Simulation summary

DFT (LDA) gives trigonal Nb5MoN6 [P-31m] (remark: doubtful: it includes the strain energy of another functional's geometry) an energy of mixing from MoN and NbN in the P63/mmc structure of -12.57 meV/atom.

hybrid DFT (HSE06) gives hexagonal NbMo2N3 [P6_322] (remark: doubtful) an energy of mixing from MoN and NbN in the P63/mmc structure of -8.625 meV/atom.